Computed values

When a slab cut parallel to the (11-20) plane of V3PO7 (≈8-Å-thick layer, indices in the ordered crystal's lattice basis) is calculated with DFT-HSE06, the largest atomic spin magnetic moment is 1.635 Bohr magnetons.
We ran AM05 on the cubic caesium silver iron chloride(110) surface (14.3 Å thick film) (remark: not the ground state) and found that its largest atomic spin magnetic moment is 3.863 Bohr magnetons.